{"formula": "Au1 Cl6 Cu1 K2", "sg": "P-1, triclinic", "xc": "HSEsol", "computed least direct gap [eV]": 1.42, "computed band gap with spin-orbit coupling [eV]": 1.43, "density [g/cm³]": 3.46, "energy above competing phases [meV/atom]": 31}
{"formula": "AgGaSeS", "sg": "P21/c", "xc": "PBE", "density [g/cm³]": 5.41, "cohesive energy [eV/atom]": 3.11, "states at Fermi level [per eV per atom]": 0.01}
{"formula": "Mn3 Ni1 S6", "sg": "C2/m, monoclinic", "xc": "r2SCAN", "formation energy [eV/atom]": -0.77}
{"formula": "Cu3 O4 Rb1", "sg": "P4/mmm, tetragonal", "xc": "r²SCAN+rVV10", "formation energy [eV/atom]": -0.93}
{"formula": "Cr1 Mn1 O6 Sb1", "sg": "P-42_1m, tetragonal", "xc": "a test of r²SCAN+U's magnetic order (no splitting calculated)", "mean altermagnetic splitting in HSE06 [eV]": 0.000}
{"formula": "Li4UO5", "sg": "I4/m", "xc": "HSE06", "computed least direct gap [eV]": 4.11}
{"formula": "Li2WO4-IV", "sg": "C2/c, monoclinic", "measured": "Li2WO4 (trigonal, R-3): formation enthalpy -1604 kJ/mol", "xc": "HSE06", "formation energy [eV/atom]": -2.26}
{"formula": "Ca1 F2 O2 Sn1", "sg": "P2_1/c, monoclinic", "xc": "r²SCAN+rVV10", "net magnetic moment [μB/atom]": 0.00}
{"formula": "Ba2PtCl2", "sg": "P-3m1", "xc": "PBE", "net magnetic moment [μB/atom]": 0.00}
{"formula": "Gd1 Nb1 O4", "sg": "I4_1/a, tetragonal", "xc": "r²SCAN+rVV10", "largest atomic moment [μB]": 6.88, "magnetisation [T]": 0.00, "lead of parallel spins over the best other order [meV per magnetic atom]": -1}
{"formula": "Fe1 Ir3 Pt1 Zr1", "sg": "I4/mmm, tetragonal", "xc": "r2SCAN", "density [g/cm³]": 17.04, "cohesive energy [eV/atom]": 6.86, "states at Fermi level [per eV per atom]": 0.555}
{"formula": "Br1 Cl1 V1", "sg": "Pbcm, orthorhombic", "xc": "r²SCAN+U+rVV10", "net magnetic moment [μB/atom]": 0.00}
{"formula": "Li1 Se2 W1", "sg": "P-1, triclinic", "xc": "r2SCAN", "density [g/cm³]": 8.18, "energy above competing phases [meV/atom]": 131, "cohesive energy [eV/atom]": 4.40}
{"formula": "ordered Ba0.5Sr0.5S", "sg": "P4/nmm, tetragonal", "xc": "HSE06", "computed least direct gap [eV]": 3.17}
{"formula": "Li1 O4 Re1", "sg": "Cmc2_1, orthorhombic", "measured": "Li1 O4 Re1 (phase not stated): formation enthalpy -1060.4 kJ/mol, or -1.8317 eV/atom (298.15 K)", "xc": "r²SCAN+U", "formation energy [eV/atom]": -2.08}
{"formula": "Ge1 O5 Sr1 Zr1", "sg": "C2/c, monoclinic", "xc": "r²SCAN+rVV10", "bulk modulus [GPa]": 110}
{"formula": "Mn2As", "sg": "P4/nmm", "xc": "r2SCAN", "remark": "the magnetic order is undecided", "net magnetic moment [μB/atom]": 0.00}
{"formula": "NaLiSr2F6", "sg": "P21/c", "xc": "r2SCAN", "net magnetic moment [μB/atom]": 0.00}
{"formula": "Al2 Se4 Zn1", "sg": "Amm2, orthorhombic", "xc": "an optimally tuned hybrid (PBE-based)", "tuned share of exact exchange at short range [%]": 40.1, "spread of the Wannier function that it's tuned on [Å²]": 2.30}
{"formula": "Mo1 Si1 Te3", "sg": "R-3, rhombohedral", "xc": "r²SCAN linear response, Monte Carlo", "Néel temperature by linear response [K]": 204}
{"formula": "Al2 Re3", "sg": "I4/mmm, tetragonal", "xc": "r2SCAN", "volume [Å³/atom]": 14.2}
{"formula": "γ-CsPbBr3", "xc": "r2SCAN", "share of Pb s in the valence edge [%]": 25}
{"formula": "VO2(M1)", "sg": "P21/c", "measured": "formation enthalpy -341.2 kcal/mol for V2O4, or -2.466 eV/atom (monoclinic distorted rutile, 298.15 K)", "xc": "r²SCAN+U", "formation energy [eV/atom]": -2.46}
{"formula": "F2 O1 Ti1", "sg": "P4/mbm, tetragonal", "xc": "r²SCAN+rVV10", "volume [Å³/atom]": 13.3}
{"formula": "PbF2", "sg": "P-62c", "measured": "PbF2 (phase not stated): density 8.24 g/cm³ (298 K), cohesive energy 3.51 eV per atom (heats of formation)", "xc": "PBE", "density [g/cm³]": 8.03, "energy above competing phases [meV/atom]": 34, "cohesive energy [eV/atom]": 4.09}
{"formula": "Br1 Ca1 Cl3 Cs2", "sg": "Cmcm, orthorhombic", "xc": "HSEsol", "computed least direct gap [eV]": 5.92, "density [g/cm³]": 3.28}
{"formula": "ordered Cs0.5Rb0.5Cl", "sg": "R-3m, rhombohedral", "xc": "r²SCAN+rVV10", "density [g/cm³]": 3.15, "energy above competing phases [meV/atom]": 25, "cohesive energy [eV/atom]": 3.34}
{"formula": "Cs3Ac2Cl9", "sg": "R3m", "xc": "PBE", "net magnetic moment [μB/atom]": 0.00}
{"formula": "LaSc3O6", "sg": "P63/m", "xc": "r2SCAN", "computed least direct gap [eV]": 3.88}
{"formula": "Ni2Co2O5", "sg": "C2/m", "xc": "r²SCAN+U", "density [g/cm³]": 5.91, "energy above competing phases [meV/atom]": 102}
{"formula": "KNaLaNbO5", "sg": "P4/nmm", "xc": "r²SCAN+rVV10", "shear modulus [GPa]": 39, "Young's modulus [GPa]": 100}
{"formula": "Na2Sr(SO4)2", "sg": "R-3m", "xc": "HSE06", "computed least direct gap [eV]": 7.40}